| compound | space group | case | method | remark | result |
|---|---|---|---|---|---|
| baddeleyite-type hafnia | - | vacancy–tungsten complex ($\mathrm{V_{Hf}}$–$\mathrm{W_{Hf}}$), spin state with total moment 0 μB for defect charge -2 and 1 μB for defect charge -3 | DD-r2SCAN | such values missed their lab check | photon energy of vertical emission on electron capture at charge -2, if radiative 1.30 eV; E$_{opt}$ (vertical), electron photoionization to the conduction band from charge -3 3.32 eV |
| bixbyite In2O3 | Ia-3 | Mg on In's site, on the In site with 6 O neighbours at a mean 2.19 Å, net spin 1 μB at charge 0 and 0 μB at charge -1, in a metastable form at charge -1 | DFT-r2SCAN | the same atoms are lower as another defect; such energies were too low in their lab check | photon energy of vertical emission on electron capture at charge 0, if radiative 0.52 eV |
| cubic yttria | Ia-3 | yttrium-site zinc ($\mathrm{Zn_{Y}}$), Y sublattice position coordinated by 6 O atoms, mean separation 2.28 Å, total spin magnetization 2 μB (charge state +1), 1 μB (charge state 0) | HISS | the same atoms are lower as another defect; the host also self-traps holes; such values missed their lab check | vertical emission energy for radiative capture of a hole by the defect in charge state 0 0.12 eV; Franck-Condon photoionization energy for hole release from charge +1 2.78 eV |
| w-aluminum nitride | - | nitrogen-site phosphorus ($\mathrm{P_{N}}$), spin state with total moment 0 μB for defect charge +4 and 1 μB for defect charge +3 | HISS | it has rearranged away from the named sites; the same atoms are lower as another defect; a lower electronic state was found; an unsure charge correction; such values missed their lab check | photon energy of vertical emission on electron capture at charge +4, if radiative 3.24 eV; Franck-Condon photoionization energy for hole release from charge +4 3.38 eV |
| β-gallium(III) oxide | C2/m | oxygen-site selenium ($\mathrm{Se_{O}}$), O sublattice position coordinated by 3 Ga atoms, mean separation 1.91 Å, total spin magnetization 0 μB (charge state +2), 1 μB (charge state +1) | HISS | a lower electronic state was found; one charge is never the lowest (negative U); such values missed their lab check | photon energy of vertical emission on electron capture at charge +2, if radiative 0.29 eV |
| 3C-gallium(III) phosphide | - | hydrogen in an interstitial position ($\mathrm{H_{i}}$), M$_{tot}$ = 1 μ_B at q = 0, M$_{tot}$ = 0 μ_B at q = -1, metastable state at q = 0 | DFT-HSE06 | one charge is never the lowest (negative U); such energies were too low in their lab check | photon energy of vertical emission on electron capture at charge 0, if radiative 1.11 eV; E$_{opt}$ (vertical), electron photoionization to the conduction band from charge -1 2.05 eV; vertical emission energy for radiative capture of a hole by the defect in charge state -1 0.21 eV; Franck-Condon photoionization energy for hole release from charge 0 1.15 eV |
| diamond cubic silicon | - | zinc–selenium complex ($\mathrm{Zn_{Si}}$–$\mathrm{Se_{Si}}$), spin state with total moment 1 μB for defect charge +1 and 0 μB for defect charge 0 | DD-r2SCAN | such values missed their lab check | photon energy of vertical emission on electron capture at charge +1, if radiative 1.00 eV; Franck-Condon photoionization energy for hole release from charge +1 0.15 eV |
| C | Fd-3m | Li on C's site, net spin 3 μB at charge 0 and 2 μB at charge -1 | DFT-HSE06 | the spin is unsure; such energies were too low in their lab check | photon energy of vertical emission on electron capture at charge 0, if radiative 2.75 eV; E$_{opt}$ (vertical), electron photoionization to the conduction band from charge -1 3.12 eV; vertical emission energy for radiative capture of a hole by the defect in charge state -1 2.18 eV; Franck-Condon photoionization energy for hole release from charge 0 2.54 eV |
| baddeleyite (zirconium dioxide) | - | oxygen-site selenium ($\mathrm{Se_{O}}$), O site type: 3 × Zr at mean 2.09 Å, spin polarization 0 μB at q = +4 and 1 μB at q = +3, metastable minimum used for q = +4 | DD-r2SCAN | it has rearranged away from the named sites; one charge is never the lowest (negative U); such values missed their lab check | photon energy of vertical emission on electron capture at charge +4, if radiative 1.95 eV; E$_{opt}$ (vertical), electron photoionization to the conduction band from charge +3 5.74 eV |
| zinc-blende gallium(III) arsenide | - | hydrogen–copper complex ($\mathrm{H_{i}}$–$\mathrm{Cu_{Ga}}$), spin state with total moment 1 μB for defect charge 0 and 0 μB for defect charge -1 | DFT-HSE06 | such energies were too low in their lab check | photon energy of vertical emission on electron capture at charge 0, if radiative 1.07 eV; Franck-Condon photoionization energy for hole release from charge 0 0.28 eV |
| 4H-silicon carbide | - | vacancy–phosphorus complex ($\mathrm{V_{C}}$–$\mathrm{P_{C}}$), C(k) and C(k) sites, total magnetization 0 μ_B (q = +3) and 1 μ_B (q = +2) | DD-r2SCAN | the pair isn't bound at some charges; such values missed their lab check | photon energy of vertical emission on electron capture at charge +3, if radiative 1.94 eV; E$_{opt}$ (vertical), electron photoionization to the conduction band from charge +2 3.09 eV; vertical emission energy for radiative capture of a hole by the defect in charge state +2 0.41 eV; Franck-Condon photoionization energy for hole release from charge +3 1.56 eV |
| rutile stannic oxide | P4$_2$/mnm | oxygen-site carbon ($\mathrm{C_{O}}$), M$_{tot}$ = 1 μ_B at q = +5, M$_{tot}$ = 0 μ_B at q = +4, metastable state at q = +5 | HISS | it has rearranged away from the named sites; one charge is never the lowest (negative U); the same atoms are lower as another defect; a lower electronic state was found; an unsure charge correction; such values missed their lab check | photon energy of vertical emission on electron capture at charge +5, if radiative 0.96 eV; Franck-Condon photoionization energy for hole release from charge +5 3.09 eV |